Calculations on Hf2AlN (No. 160) with r2SCAN yield an average volume per atom of 15.6 Å³/atom.

Calculations on BaLi4Sb2 (No. 12) (keeping the BaIn4Sb2 lattice) with PBEsol yield a mean NN distance of 2.756 Å and a mean radius of the first coordination shell around the lithium site of 3.079 Å.

With PBEsol+D3, we obtain for OBr2 (I41/amd) (at 0.5 GPa) a D(E) averaged from about 0.4 eV below to about 0.4 eV above EF of 0.457 states/eV per atom.

Calculations on ZrNb3Co (R3m) with MS-PBEl (remark: doubtful: it includes the strain energy of another functional's geometry) yield an E_form of 0.11 eV per atom.

With r2SCAN, we obtain for Hf3VO8 (No. 6) (remark: doubtful: it includes the strain energy of another functional's geometry) an E_form of -3.40 eV per atom.

With PBEsol+D3(BJ), we obtain for AgPbBi2Te4 (No. 10) (at a pressure of 2 GPa) (remark: doubtful) a D(E) averaged from about 0.2 eV below to about 0.2 eV above EF of 0.445 states/eV per atom.

Calculations on MnFe2Si3 (No. 65) with r2SCAN yield a magnetic moment of 0.82 μ_B/atom.

With PET-OMat-S (machine-learned potential), we obtain for SnGe2C3Si2 (No. 1) (-2.4% (001) biaxial strain) an average volume per atom of 14.1 Å³/atom.